DFT results

Calculations on an O atom (bonded to 1 In and 2 Ga at 1.89 to 2.20 Å) in amorphous In-Ga-O with In:Ga = 1:2 (quenched sample no. 3, free of defects) with HSE06 on r2SCAN geometries (remark: such values missed their lab check; a learned potential made the glass) yield a C_Q(¹⁷O) of 4.83 MHz.